Crystal; Space group; Case; Functional; Remark; Result
BiCd3P; Cmme, #67; under 2 GPa pressure; PW91; doubtful; density of states within about 0.2 eV of the Fermi level 0.318 states/eV per atom
Bi2Mo3Zr3; R32, #155; -; PBE; -; density of states within about 0.2 eV of the Fermi level 0.631 states/eV per atom
TiW5; Cmmm, #65; -; PBEsol; -; density of states within about 0.2 eV of the Fermi level 0.483 states/eV per atom
Cu4RbTe3; P4/mmm, #123; +4.5% equibiaxial strain in (001), other strain components zero; PBEsol; -; "density of states within about 0.2 eV of the Fermi level 0.372 states/eV per atom; energy relative to the unstrained cell 18.42 meV/atom; mean in-plane stress, positive in tension 2.557 GPa"